At the Boltzmann equation in PET-MAD, on a structure that the potential relaxed and DFT didn't level, NaCdSb [Pbca] (temperature: 300) shows an average phonon thermal conductivity at 300 K from Boltzmann transport with an ML potential of 0.89 W/m-K, a κ$_{L}$ along the highest-κ$_{L}$ direction (BTE, MLIP, 300 K) of 0.97 W/m-K, a Boltzmann-transport lattice thermal conductivity κ$_{l}$ along the poorest-conducting direction at 300 K from a machine-learned force field of 0.85 W/m-K, a highest-to-lowest directional ratio of lattice thermal conductivity κ$_{l}$ at 300 K obtained by solving the BTE with a machine learning potential (MLP) of 1.14, a κ$_{L}$,avg (300 K, isotopically pure, BTE, MLIP) of 0.90 W/m-K and an average phonon linewidth as a percentage of frequency at 300 K from a BTE calculation with a machine learning potential (MLP) of 4.80 %.